Simulation summary

| Formula | Space group | System | Functional | Remark | Substitution energy [eV] |
|---|---|---|---|---|---|
| wolframite WNiO4 | - | platinum-on-nickel substitution, 1 of 4 replaced | GGA-PBEsol | doubtful: a missing or small moment may come from starting with too little spin, or none | 2.22 |
| Au5Ag2In6Sb2 | P1 | Pb substituting for In (site 4 of 6), 1 in 12 | GGA-PBEsol | - | 0.39 |
| YB4 | P4/mbm | Ta substituting for Y, 1 in 8 | GGA-PBEsol | - | 3.77 |
| V3B2 | P4/mbm | Ag substituting for V (6-fold site), 1 in 18 | HSE | - | 5.42 |
| monoclinic NbLaO4 | - | phosphorus-on-oxygen substitution (site 2 of 2), 1 of 16 replaced | GGA-PBEsol | - | 6.76 |
| Ta4WSe10 (tantalum tungsten selenide) | - | niobium-on-tantalum substitution (site 4 of 4) in a sheet, 1 of 8 replaced | rMS-RPBEl | doubtful: it includes the strain energy of another functional's geometry | -0.21 |
| HfZr2B6 (hafnium zirconium boride) | P6/mmm | titanium-on-zirconium substitution, 1 of 12 replaced | HSE | - | 0.27 |
| Sc5Co2Au | Fmmm | Cu substituting for Au, 1 in 4 | optPBE-vdW | doubtful: it includes the strain energy of another functional's geometry | 1.46 |